First-principles data

## Sc2Pd4ZnIn(10-10) surface (R-3m, rhombohedral), 3.9 Å thin film
r²SCAN results
surface energy γ: 1.44 J/m2